Calculations on nitrogen on the oxygen site near the interface of a-HfO₂ on a-InGaZn₄O₇ (d = 2.9 Å from interface 2 into a-InGaZn₄O₇, first shell 1 Ga / 3 Zn) with TASK (remark: one site in one model; shallow levels aren't counted; includes a wider rearrangement of the stack; a more oxidized form may be more stable; its depth differs with its charge) yield a stable charge state at the a-InGaZn₄O₇ VBM of 5 e and an equilibrium charge state at E_F = E_C in a-InGaZn₄O₇ of -1 e.